crystal, symmetry, method, density of states within about 0.2 eV of the Fermi energy [states/eV per atom], mean Fermi speed [10⁵ m/s]
Cu1 Pt1 Sr1 Zn1, R3m, HSEsol, 0.347, 6.943